Simulation summary

[LAK] W2Si3Ge (Amm2), +2.4% uniaxial strain along [100], other dimensions held: DOS within ~0.2 eV of E_F = 0.075 states/eV per atom